Simulation summary

transition-state theory on r²SCAN+rVV10 predicts that the reaction MoO2Cl2 → MoO2Cl* + Cl* at a full inhibitor layer of hexamethyldisilazane (bound by SiMe3(NHSiMe3) → SiC3H10N* + SiC3H9*; 1.3 per nm²), less one molecule per cell, on bare Mo(110) (1.54 nm² cell, gas at 10 Pa) (remark: not checked against measurements; an upper limit; with estimated vibrations) has a common logarithm of the net per-site reaction rate in s⁻¹ at 250 °C, competition from other reactions ignored of 4.2, a common logarithm of the net per-site reaction rate in s⁻¹ at 400 °C, competition from other reactions ignored of 4.2 and a common logarithm of the net per-site reaction rate in s⁻¹ at 550 °C, competition from other reactions ignored of 4.1.

ωB97X-D3(BJ) predicts that the gas-phase TS connecting the reactants MoF6 and Si(NH2)4 with the products Mo(NH2)F5 and SiF(NH2)3 (singlet path; second reactant: a molecular model of an amino group; surface modeled: silicon nitride) has an imaginary frequency ν‡ (absolute value) of 115 1/cm and a Hirshfeld group charge Q of the atoms originating from the first reactant of -0.14 e.

PBE0-D3(BJ)//ωB97X-D3(BJ) gives the gas-phase ion-pair formation e⁻ + WCp(NO) → WCp⁺ + NO⁻ + e⁻ (remark: not checked against measurements; a ground state's spin is unsure) a thermochemical threshold E_th(0 K) of 9.96 eV.

r²SCAN with half a core hole predicts that an O atom (neighbours Ga at 1.91 Å (which has 5 O), In at 2.06 Å (5 O), In at 2.09 Å (5 O)) in amorphous InGaZnO_x (In/Ga/Zn molar ratio 2/1/1) (defect-free, quenched sample 1, 1 eV broadening, energy scale calibrated to ZnO's measured peak) (remark: such values missed their lab check; a learned potential made the glass) has a photon energy at which the O K-edge absorption cross section first reaches 0.25 Mb of 531.75 eV, an O K-edge absorption centroid position in the 528–548 eV window of 538.94 eV, an O K-edge XANES peak energy (peak 1 of 4) of 534.6 eV, an O K-edge NEXAFS peak energy (2nd peak out of 4) of 536.8 eV, an energy of the 3rd of 4 absorption maxima at the oxygen K edge of 542.0 eV and an oxygen K-edge absorption peak energy (4th of 4 peaks) of 546.1 eV.

LC-ωPBE-D3(BJ)/SMD//B3LYP-D4 predicts that Ge-Sn bond breaking by H2O in the water-solvated GeH3-SnH3 cluster model of GeSn (3 further explicit waters, in pure water, direct path with no adduct) (remark: this method missed its lab check) has an effective activation Gibbs energy at 25 °C (maximum rise above the lowest preceding minimum, reactants included) of 151.0 kJ mol⁻¹ and a log10(k_Eyring/s⁻¹) per bond at 25 °C in pure water of -13.7.

GGA-PBEsol predicts that the band of the bend of OH bonded to two Hf (the lower in wavenumber of 2 such; 2 modes per cell) at the reacting site before the step O-H* + MoO2Cl2 → O-MoO2Cl* + HCl on hydroxylated (-111) surface of monoclinic HfO2 with 2.3 terminal OH/nm² and 2.3 bridging OH/nm² (1.3 nm² cell) (remark: such values missed their lab check in r2SCAN+rVV10) has an intensity-weighted average harmonic wavenumber of 1015 1/cm.

PBE0-D3(BJ)//ωB97X-D3(BJ) gives the gas-phase dissociation SiH2ClI → SiH2Cl + I (remark: not checked against measurements) a bond strength (BDE, 0 K) of 3.14 eV.

harmonic transition-state theory on RPBE//rev-vdW-DF2 predicts that the reaction Ru(acac)2(CO)2* → Ru(acac)2(CO)* + CO* on Ru(0001) precovered with 5.7 NH per nm² (1.59 nm² cell, acac: acetylacetonate) (remark: may be too fast, as any rise to the separated fragments isn't counted; the reactant is unbound in this method, so this means little) has a decadic logarithm of the forward rate coefficient in s⁻¹ at 200 °C of 10.6, a decadic logarithm of the forward rate coefficient in s⁻¹ at 300 °C of 10.9 and a decadic logarithm of the forward rate coefficient in s⁻¹ at 400 °C of 11.1.

HSE06 hybrid DFT gives a substitutional iron impurity at the titanium site in anatase (titanium(IV) oxide) (charge -2, spin 2, about D2d symmetry) a total iron spin population of 3.75 electrons, a total oxygen spin population of 0.29 electrons and a total titanium spin population of -0.04 electrons.

CCSD(T)//ωB97X-D3(BJ) predicts that the reaction GeHBr(g) + e⁻ → GeH⁺(g) + Br⁻(g) + e⁻ (remark: not checked against measurements) has a thermochemical threshold E_th(0 K) of 7.90 eV.

HISS gives N on O's site in amorphous In-Ga oxide (In:Ga = 1:1) (at an O site originally bonded to Ga at 1.82 Å, In at 2.03 Å, Ga at 2.11 Å) (remark: a learned potential made the glass; not checked against measurements, and a related check on crystals missed; a single hole may be bound too weakly; one site in one model; includes a lasting rearrangement of the glass) a transition level ε(0/+) measured down from the CBM of 1.09 eV, a transition level ε(-/0) measured down from the CBM of 1.25 eV, a transition level ε(0/+) measured from the VBM of 2.63 eV and a transition level ε(-/0) measured from the VBM of 2.47 eV.

HSE06 on r²SCAN geometries gives an O atom (bonded to 2 In and 2 Zn; 3.54 Å from the defect) at an O vacancy (charge 0; the missing O was bonded to 2 In and 1 Zn; nearest metals In at 1.6 Å, In at 1.7 Å, Zn at 2.2 Å, Ga at 3.2 Å and Zn at 3.3 Å) in amorphous InGaZnO4 of low density (5.24 g/cm³) (remark: such values missed their lab check; a learned potential made the glass) a nuclear quadrupole coupling constant C_Q of ¹⁷O of -1.98 MHz.

r2SCAN meta-GGA predicts that a substitutional gallium impurity at the tellurium site in alpha-tellurium(IV) oxide [P41212] has a gallium Bader net charge at a total defect charge of -1 of 1.98 e and a gallium Bader net charge at a total defect charge of -3 of 1.94 e.

LDA on r²SCAN+rVV10 geometries predicts that O_N at the 180° domain wall parallel to (21-30) in hexagonal wurtzite AlN (an IDB* with a kink every 2½ cells, whose step moves those kinks, charge +1, one defect per 82 Å² of wall) (remark: not checked against measurements; uncorrected for its images' field, which can attract the wall) has a binding energy of the defect to the domain wall, positive for attraction of 0.138 eV and an absolute energy difference between the two domains of 0.000 eV.

ωB97M-V//ωB97X-D3(BJ) predicts that gaseous RuO(OH)2 (name: dihydroxooxoruthenium) has a ruthenium 4d content of the orbital containing the added electron in the relaxed negative ion of 70 %, a ruthenium 5s content of the orbital containing the added electron in the relaxed negative ion of 20 %, an oxygen 2p content of the orbital containing the added electron in the relaxed negative ion of 8 % and an rms radius of the anion orbital holding the extra electron after geometry relaxation of 1.4 angstrom.

r²SCAN+rVV10 predicts that the etch step (*O)3Si(CH3) + H(g) → (*O)3Si(CH2•) + H2(g) (H• taking H) on α-cristobalite SiO2(101) with 4.9 single silanols per nm² (1.63 nm² cell) has a barrier ZPE correction (referenced to the adsorbed initial state) of -0.08 eV, a zero-point energy correction to the TS energy with respect to the isolated reactants of -0.05 eV, a ΔZPE_ads (before reaction) of 0.03 eV and a ZPE(separated products) − ZPE(separated reactants) of -0.10 eV.